First-principles data

Crystal & Functional & Remark & Result \\
\hline
dissociation of COH* into OH* and C* on Mo/N-terminated β-Mo2N(001) & r2SCAN+rVV10//rev-vdW-DF2 & the same calculation in rev-vdW-DF2 missed its lab check & activation barrier from the adsorbed reactant 0.07 eV \\
H loss from adsorbed cyclopentadienyl to give cyclo[CCHCHCHCH]* and H* on Si-terminated CoSi2(111) & r2SCAN+rVV10//rev-vdW-DF2 & the same calculation in rev-vdW-DF2 missed its lab check & activation barrier from the adsorbed reactant 0.95 eV \\
elementary step SiHI* → SiI* + H* at the Ni/Si-terminated (111) surface of NiSi & r2SCAN+rVV10//rev-vdW-DF2 & the same calculation in rev-vdW-DF2 missed its lab check; the saddle has no imaginary mode on a rigid slab & activation barrier from the adsorbed reactant 0.57 eV \\
reaction TaCp(CO)2* → TaCp(CO)* + CO* on Al-terminated Al3Ta(110) & optB88-vdW//rev-vdW-DF2 & the same calculation in rev-vdW-DF2 missed its lab check & activation barrier from the adsorbed reactant 0.60 eV \\
CHNH* → HCN* + H* on Ir(111) & rev-vdW-DF2 & this method missed its lab check & activation barrier from the adsorbed reactant 1.34 eV \\
elementary step AlH(CH3)Cl* → Al(CH3)Cl* + H* at the Al/Ni-terminated (110) surface of NiAl & r2SCAN+rVV10//rev-vdW-DF2 & the same calculation in rev-vdW-DF2 missed its lab check & activation barrier from the adsorbed reactant 0.07 eV; energy of the transition state relative to the gas-phase reactant -2.19 eV \\
the reaction SiFI2* → SiI2* + F* on Si-terminated NiSi2(111) & r2SCAN+rVV10//rev-vdW-DF2 & the same calculation in rev-vdW-DF2 missed its lab check; a reactant or product has no intact minimum & activation barrier from the adsorbed reactant 1.10 eV \\
dissociation of adsorbed SiH4 into SiH3* and H* on Si-terminated NbSi2(10-12) & r2SCAN+rVV10//rev-vdW-DF2 & the same calculation in rev-vdW-DF2 missed its lab check & activation barrier from the adsorbed reactant 0.04 eV; energy of the transition state relative to the gas-phase reactant -0.87 eV \\